Calculated properties

1. HfSe₃ (001) [P2₁/m]/MnTiO₃ (101̄4) [R3̄] junction: r2SCAN+rVV10 work per unit area to separate the interface into two free surfaces 0.439 J m⁻², minimum interfacial distance 2.92 Å, interfacial dipole shift -0.544 eV
2. Ag (100) [Fm3̄m]/CaO₂ (001) [I4/mmm] interface: r2SCAN+rVV10 with HSE06 band edges (remark: this method failed a lab check: a barrier's change between two metals on one substrate) n-type SBH 2.76 eV, p-type SBH 2.35 eV
3. ZrS2 on WSe2: r2SCAN+rVV10 adhesion energy 15.7 meV/Å², interlayer distance 3.37 Å, dipole-induced potential step at the interface 0.125 eV
4. Pnma Sb2Se3(100) on I4/mmm La2O2Te(101): r2SCAN+rVV10 with HSE06 band edges valence-band edge of the film above that of the substrate -1.18 eV, conduction-band edge of the film above that of the substrate -2.45 eV
5. MoTe₂ (0001) [P6₃/mmc] covered by CrCl₃ (0001) [R3̄]: r2SCAN+rVV10 with HSE06 band edges valence-band edge of the film above that of the substrate -2.85 eV, conduction-band edge of the film above that of the substrate -0.148 eV
6. TaON (100) [P2₁/c] covered by PtS (101) [P4₂/mmc]: r2SCAN+rVV10 with HSE06 band edges valence-band edge of the film above that of the substrate 2.18 eV, conduction-band edge of the film above that of the substrate 0.670 eV
7. Re (0001) [P6₃/mmc]/Bi₂OS₂ (001) [P4/nmm] interface: r2SCAN+rVV10 with HSE06 band edges (remark: this method failed a lab check: a barrier's change between two metals on one substrate) p-type SBH 1.78 eV
8. AuBr (001) [P4₂/ncm] covered by SrS (100) [Fm3̄m]: r2SCAN+rVV10 with HSE06 band edges valence-band edge of the film above that of the substrate 0.692 eV, conduction-band edge of the film above that of the substrate 1.60 eV
9. NbGe2 on Si(110): r2SCAN with HSE06 band edges n-type SBH 0.428 eV, p-type SBH 0.691 eV
10. LaTc on SiO₂: r2SCAN with HSE06 band edges (remark: a learned potential made the glass; doubtful) p-type SBH 6.22 eV
11. R-3m PtCoO2(0001) on I4/mmm Ca4As2O(001): r2SCAN+rVV10 with HSE06 band edges (remark: this method failed a lab check: a barrier's change between two metals on one substrate) n-type SBH 0.176 eV, p-type SBH 1.68 eV
12. InSe/GeI₂ vdW heterojunction: r2SCAN+rVV10 with HSE06 band edges conduction-band edge of the top layer above that of the bottom layer -0.461 eV
13. I-42d CuInS2(110) on Pm-3m SrTiO3(110): r2SCAN+rVV10 with HSE06 band edges valence-band edge of the film above that of the substrate 2.23 eV, conduction-band edge of the film above that of the substrate 0.0878 eV
14. P213 CoSi(110) on Fm-3m BaF2(110), fit 2: r2SCAN+rVV10 minimum interfacial distance 1.74 Å, interfacial dipole shift 2.63 eV
15. RbHoSe₂ (0001) [R3̄m]/Ge (110) [Fd3̄m] junction: r2SCAN+rVV10 work per unit area to separate the interface into two free surfaces 0.330 J m⁻², minimum interfacial distance 3.55 Å, interfacial dipole shift -2.94 eV
16. SrGeO₃ (101̄) [C2/c]/Bi₂GeTe₄ (0001) [R3̄m] junction: r2SCAN+rVV10 work per unit area to separate the interface into two free surfaces 0.280 J m⁻², minimum interfacial distance 3.03 Å, interfacial dipole shift 0.0642 eV
17. NiAl(110) on ZrN(001) (rock salt structure): r2SCAN+rVV10 reversible work per unit area to separate the interface into two free surfaces 2.35 J m⁻², adhesion work (no more than twice the surface energy of the metal) 2.35 J m⁻², contact angle 79.8 °, interfacial distance 2.39 Å
18. TiC (100) [Fm3̄m]/ScVO₄ (110) [I4₁/amd] interface: r2SCAN+rVV10 with HSE06 band edges (remark: this method failed a lab check: a barrier's change between two metals on one substrate) n-type SBH 0.334 eV, p-type SBH 3.81 eV
19. R-3m RbHoO2(10-14) on F-43m SiC(110): r2SCAN+rVV10 with HSE06 band edges (remark: 4f levels left out) valence-band edge of the film above that of the substrate -1.41 eV, conduction-band edge of the film above that of the substrate 1.43 eV
20. fcc Co: r2SCAN formation energy from the elements 0.00 eV/atom; vs experiment: formation enthalpy 0.11 kcal/mol, or 0.00477 eV/atom (β, fcc, 298 K, relative to α hexagonal Co)
21. HfSe₃ (001) [P2₁/m]/SrTa₂O₆ (100) [Pnma] junction: r2SCAN+rVV10 work per unit area to separate the interface into two free surfaces 0.334 J m⁻², minimum interfacial distance 3.22 Å, interfacial dipole shift -0.0450 eV
22. Lu₂Ti₂O₇ (100) [Fd3̄m]/SnTe (100) [Fm3̄m] junction: r2SCAN+rVV10 work per unit area to separate the interface into two free surfaces 0.713 J m⁻², minimum interfacial distance 2.07 Å, interfacial dipole shift 0.896 eV
23. V₃Si (111) [Pm3̄n]/Au (111) [Fm3̄m] junction, lattice match 4: r2SCAN+rVV10 work per unit area to separate the interface into two free surfaces 3.39 J m⁻², minimum interfacial distance 2.54 Å, interfacial contact potential -1.34 eV
24. AlSb (110) with a Gd₃Si₅ overlayer: r2SCAN with HSE06 band edges (remark: this method failed a lab check: a barrier's change between two contacts on one III–V crystal; this method failed a lab check: a barrier's change between two nitrides or other such compounds on Si or Ge; 4f levels left out) n-type SBH 0.817 eV, p-type SBH 0.754 eV